DFT results

Task: estimate the WC result for Ca3HfZrO7 (#107) (remark: doubtful: it includes the strain energy of another functional's geometry).
Answer: formation energy -3.3 eV per atom

Q: What does r2SCAN give for Ni12AlAgCu2 (#2) (+3% biaxial strain parallel to (010), zero out-of-plane strain)?
A: The density of states within about 0.4 eV of the Fermi level is 0.985 states/eV per atom, the spin polarisation near the Fermi level is -64.21 %, the largest spin moment on one atom is 0.738 μB, the energy relative to the unstrained cell is 25.22 meV/atom and the mean in-plane stress, positive in tension is 11.15 GPa.

Task: estimate the mBEEF result for NbMoSi2C4 (#156).
Answer: formation energy 0.2 eV per atom

Task: estimate the r2SCAN result for Cd2TaN3 (C2/m) (+2.4% uniaxial strain along [100]) (remark: doubtful).
Answer: hole mass (harmonic mean over directions) 0.694 m_e

Task: estimate the HSE06 result for Sc2PdCu (#225).
Answer: formation energy -0.7 eV per atom

Q: What does MACE-MPA-0 (machine-learned potential) give for FeHg2SeTe2 (#12)?
A: The lowest optical phonon at the zone centre (negative if imaginary) is 15.88 cm⁻¹.

Task: estimate the PBEsol result for Ac2SH4 (#166).
Answer: mean electron effective mass 0.58 electron masses

Q: What does MACE-MPA-0 (machine-learned potential) give for CaPdS2O (#63)?
A: The formation energy is -1.1 eV per atom.

Task: estimate the r2SCAN result for Ti2NbMn3 (#123).
Answer: lattice constant a 2.998 Å, lattice constant c 8.962 Å, density 7.285 g/cm³, mean distance to the nearest neighbour 2.588 Å, shortest distance from Nb to its first shell of neighbours 2.600 Å and longest distance from Nb to its first shell of neighbours 2.600 Å

Task: estimate the r2SCAN result for Bi8Te3 (#166) (ε_biax = -0.5% in the (0001) plane).
Answer: volume 36 Å³ per atom

Task: estimate the r2SCAN+rVV10 result for ZrTa2Se4Te2 (#156).
Answer: density of states within about 0.2 eV of the Fermi level 0.552 states/eV per atom

Task: estimate the MACE-MPA-0 (machine-learned potential) result for Ti2ZrCo3 (#123).
Answer: shear modulus (Hill average) 44.35 GPa, Young's modulus (Hill average) 121.2 GPa, elastic constant C11 211.6 GPa, elastic constant C12 121.8 GPa, elastic constant C13 109.5 GPa and elastic constant C33 258.3 GPa

Q: What does PBEsol give for Lu2ScAgO6 (#2)?
A: The mean electron effective mass is 1.39 electron masses.

Q: What does rev-vdW-DF2 give for Mo2S2SeTe (P3m1)?
A: The calculated band gap is 0.5 eV.

Q: What does r2SCAN-L give for PdAuIn (I4mm) (-0.75% uniaxial strain along [001])?
A: The density of states within about 0.2 eV of the Fermi level is 0.366 states/eV per atom, the mean Fermi velocity is 10.32 10⁵ m/s, the energy relative to the unstrained cell is 0.359 meV/atom and the uniaxial stress, positive in tension is -0.514 GPa.

Task: estimate the HLE17 result for wolframite-type iron vanadate.
Answer: net magnetic moment 0.8 μB per atom